Compound; Symmetry; System; Functional; Remark; Result
alpha-quartz SiO2; P3221; B on Si's site next to interstitial H, charge +1, spin 1/2, about C1 symmetry, nucleus: Si with 4 O at 1.60 to 1.65 Å, 3.39 Å from the atom with the most spin; r2SCAN on HSE06 geometries; HSE06, which gave the structure, may spread the hole too far; ∫(ρ↑ − ρ↓) dV over the atom's Voronoi cell -0.003 electrons
(0001) surface of β-Si₃N₄ with NH₂ and NH coverages of 6.0 and 6.0 nm⁻²; -; "C atom (bonded to 3 F and C; C-F 1.34 to 1.35 Å, C-C 1.53 Å) of intact adsorbed hexafluoroacetylacetone (enol), surface coverage 0.67 nm⁻²"; r2SCAN+rVV10; at best metastable, as a reacted form is lower; height h above the top non-H atom of the adsorbate-free slab 3.0 Å
short-circuited SrRuO₃/BaTiO₃/SrRuO₃ (001) capacitor with a tetragonal P4mm film and RuO₂-terminated electrodes; -; 17 cation planes thick, ending in BaO, cubic perovskite SrRuO3 strained to fit the film, abrupt single-domain model, with Sr in place of all the outermost cations at its top interface, polarized away from the top interface; PBEsol on r2SCAN+rVV10 geometries; "not checked against measurements; sensitive to spin; a band edge may be pinned at the Fermi level; sensitive to spin in the reference capacitor"; Φ_n(top interface) − Φ_n(stoichiometric top interface) 0.06 eV
reaction Co(CO)₂(NO)(N₂)(g) → Co(CO)(NO)(N₂)(g) + CO(g); -; -; ωB97M-V//ωB97X-D3(BJ); "not checked against measurements; spin-contaminated"; bond dissociation energy at 0 K 1.16 eV
a-InGaZnO₄ (cooling rate 3 K/ps); -; "In atom (bonded to 6 O; 2.81 Å from the defect) at interstitial H (charge -1; as a hydroxyl; nearest metals Ga at 2.4 Å, In at 2.5 Å, In at 2.8 Å, In at 3.2 Å and Zn at 3.3 Å)"; r2SCAN; "not checked against measurements; a learned potential made the glass; it may ionize in a larger cell; metals trap two of the electrons, and in HSE06 such forms are almost never as stable as charge +1; includes a lasting rearrangement of the glass; without the cell's charged background, about 0.2 eV higher per unit of positive charge; with the core hole its sign may differ"; "initial-state contribution to the In 1s binding energy shift from the average over In atoms in the defect-free film -0.08 eV; initial-state contribution to the In 1s binding energy shift, referenced to the same atom with no defect present -0.13 eV"
the reaction SiHI* → SiI* + H* on Ni/Si-terminated NiSi(010) (axes b < a < c); -; -; harmonic transition-state theory on RPBE//rev-vdW-DF2; -; "log10 of the forward rate constant in s⁻¹ at 200 °C 11.2; log10 of the forward rate constant in s⁻¹ at 300 °C 11.6; log10 of the forward rate constant in s⁻¹ at 400 °C 11.9; base-10 logarithm of the per-site reverse rate constant in s⁻¹ at 300 °C and unit coverages 7.6"
Si₃N₄/GaN structure with polar interfaces; -; "N atom (bonded to 1 Si at 1.75 Å and 3 Ga at 1.93 to 2.02 Å; 0.8 Å into the GaN from the interface at the N face (000-1) of GaN) in a stack"; r2SCAN ΔSCF on HSE06 geometries; "atoms' shifts narrowly missed their lab check; one small model of the interface"; N 1s CLS vs. mean BE inside GaN 0.50 eV
bare α-Al2O3(0001); -; "O atom (bonded to C, and to Al of the surface; accepting an H bond from O) of intact adsorbed acetylacetone (enol), coverage 0.73 per nm²"; r2SCAN+rVV10; at best metastable, as a reacted form is lower; "O-C bond distance 1.27 Å; d(O–Al_surf) 1.92 Å; H···acceptor distance of the hydrogen bond accepted from O 1.96 Å; height h above the top non-H atom of the adsorbate-free slab 2.1 Å"